First-principles data

According to HSE06, a Zn dopant on a Cd site in Ag2CdSiSe4 (I-42m, tetragonal) (sublattice concentration 1/4) has a computed largest spacing between adjacent energy levels near the Fermi level of 1.339 eV and a computed highest occupied to lowest unoccupied eigenvalue gap of 1.339 eV.
At the SCAN level, Ba2Y2AgAuTe6 (Amm2, orthorhombic) (remark: doubtful: it includes the strain energy of another functional's geometry) shows a heat of formation of -1.43 eV/atom.
According to vdW-DF2, Ni substituting for Cu in 3R beta-CuCNS (R3m) (1 in 8) (remark: doubtful: the moment doesn't fit the electron count, so bands are partly filled on this k-mesh) has a M_tot per cell of 0.850 Bohr magnetons and a maximum local spin moment of 0.539 Bohr magnetons.
At the PBEsol level, Hg2Be3Se3Te2 (Cm, monoclinic) shows a volume of 23.2 A^3/atom.
According to LDA, InAl2P3 (R3) has a computed largest spacing between adjacent energy levels near the Fermi level of 1.609 eV and a computed highest occupied to lowest unoccupied eigenvalue gap of 1.609 eV.
According to r2SCAN, an I dopant on a Te site (next to 3 In, 2 Pb and 1 Th) in ThIn2PbTe4 (P2/m, monoclinic) (sublattice concentration 1/16) has a substitutional energy of 0.25 eV.
At the PBEsol level, Mg2Ir2Si (P4/mbm, tetragonal) shows a D(E) averaged from about 0.2 eV below to about 0.2 eV above E_F of 0.471 states/eV per atom, a Voigt–Reuss–Hill shear modulus of 49.54 GPa, a Hill Young's modulus E_H of 133.5 GPa, an elastic constant C11 of 246.5 GPa, an elastic constant C12 of 215.4 GPa and an elastic constant C13 of 70.68 GPa.
At the HSEsol level, the (100) surface of HfGe2BiO8 (I-4m2) (6.8 Å film) (remark: doubtful) shows a WF of 7.29 eV.
At the r2SCAN level, Sr2Ga2TaNbO10 (P-1, triclinic) shows a computed band gap E_g of 3.74 eV.
According to LDA, the (10-10) surface of MnNi3Ga2 (P-3m1) (3.5 Å film) (remark: doubtful: it includes the strain energy of another functional's geometry) has a specific surface energy of 2.21 J/m2.
At the PBEsol level, the (100) surface of KNaCdSnS4 (I-4, tetragonal) (slab thickness = 13.9 Å) shows a conduction band minimum below the vacuum level of 4.13 eV.
According to PBEsol, a Bi dopant on a Mg site in magnesium aluminium oxide (Cmcm, orthorhombic) (sublattice concentration 1/10) has a substitutional energy of 8.98 eV.
At the HSE06 level, the (100) surface of SrFeB (P4/nmm) (5.5 Å film) shows a net spin moment of 0.61 μB per atom.
At the r2SCAN level, a neutral B vacancy (next to 4 As) in Ga3B3NAs5 (P2) (24-atom cell, from the pure elements) (remark: doubtful) shows a defect formation enthalpy ΔH_f of 0.28 eV.
At the PET-OMat-S (machine-learned potential) level, Mg3TiNi4 (P4/mmm, tetragonal) shows a heat of formation of -0.24 eV/atom.
According to r2SCAN, an Ag dopant on a Ta site in C15 TaCr2 (sublattice concentration 1/8) has a substitutional energy of 2.19 eV.